DFT results

[HISS] interstitial O near the interface of monoclinic HfO2(001) on amorphous SiO2, 2.1 Å into the monoclinic HfO2 from interface 1, bonded to 1 O at charge +2, bonded to 1 Hf + 2 Si at charge -2 (remark: one site in one model; a metastable level in HSE06; includes a wider rearrangement of the stack; the defect moves or rebonds away from this site; its depth differs with its charge; the same calculation in HSE06 missed its lab check): CTL (+2/+1) relative to the m-HfO2 VBM = 2.99 eV